Q: What does LAK on r2SCAN geometries give for Zn2SnO4 (P4122) with W on 6.25% of the Sn sites (7.7×10²⁰ cm⁻³) (periodic array of neutral dopants, at the undoped r2SCAN lattice, no spin-orbit coupling) (remark: not checked against measurements; dopant states pin the Fermi level, so the carrier count is an estimate)?
A: The unfolded CB spectral weight at E$_F$ assuming 1 e⁻ per dopant is 77 %, the W-derived fraction of the conduction band (CB) at the nominal Fermi level for one electron per impurity is 10 % and the host CB weight on the substitution site before doping (at E$_F$ for one electron per dopant) is 1.4 %.